Simulation summary

| Compound | Space group | Case | Method | Calculated bandgap energy [eV] |
|---|---|---|---|---|
| SrRu2GeAs | I4mm | +3% biaxial strain in the (001) plane, other dimensions held | HISS | 0.0 |